compound & symmetry & functional & V/N [A^3/atom] \\
\hline
O11Ti5Tl2 & C2/m & r2SCAN+U+rVV10 & 13.8 \\
Ca8CsGa8GeO42Si6Ta3 & P1 & r2SCANh & 12.6 \\
NSnTi2 & P63/mmc & OFR2 & 14.3 \\
AlO3Ti6 & P63/mmc & DFT (PBEsol) & 12.2 \\
CuHRh3 & P-3m1 & r2SCAN meta-GGA & 11.2 \\
BiGe4Sb3Ti4 & P4/nmm & r2SCAN meta-GGA & 19.1 \\
AlLiO4Zn2 & Pmn21 & r2SCAN+rVV10 & 10.8 \\
CsCl-type CuY & - & r2SCAN meta-GGA & 20.8 \\
As8Bi23MoSe24 & Cm & r2SCAN+rVV10 & 29.5 \\
Al9CsIr2 & P6/mmm & r2SCAN meta-GGA & 19.8 \\
Mn3B & Cmcm & r2SCAN meta-GGA & 10.8 \\
Ga5NO6 & C2/m & r2SCAN+rVV10 & 10.7 \\